Simulation summary

Pt2Bi3Te [P-3m1]
functional: r2SCAN+rVV10
net magnetization: 0.00 μB/atom

CuFeSe2 [P-42m]
functional: r2SCAN meta-GGA
computed bandgap: 0.47 eV

GaTi8N4 [I4/m], interstitial P
functional: r2SCAN meta-GGA
partial atomic volume of a single added P atom: 12.3 Å3
change in total cell magnetisation on addition of one phosphorus atom: 0.00 μ_B

YTi4Co5 [P4/mmm]
functional: r2SCAN meta-GGA
V/N: 14.4 Å3/atom

TmFe2Al [P63/mmc], (0001) face
functional: r2SCAN meta-GGA
r2SCAN-calculated energy of nondissociative adsorption of H2O: -1.01 eV

Fe14AlGe [Cmmm], double counting: fixed, kelvin: 600
functional: r2SCAN+DMFT at 600 K with a fixed double counting
DMFT magnetic-ion character of the band-edge states (lesser of the two edge values, 0 if there is no gap or a broad band defines it): 0.00 %

sphalerite ZnSe, hydrogen at an interstitial site
functional: r2SCAN, against HSE06's band edges
donor energy level below the bottom of the conduction band: 0.78 eV
ionization energy of the deepest defect level, measured from the nearer band edge: 0.78 eV
acceptor level position above Ev: 1.63 eV
formation energy of H_i⁺ at the VBM: 0.84 eV

Hf4C3 [C2/m], (001) face
functional: r2SCAN meta-GGA
remark: on (001), O next to Hf, H to C
final-state energy for H2O dissociation onto adjacent sites (r2SCAN): -3.15 eV